| compound | space group | functional | electronic density of states at the Fermi level N(EF) [per eV per atom] |
|---|---|---|---|
| Sc2VRu5B2 | P4/mbm | r2SCAN | 0.64 |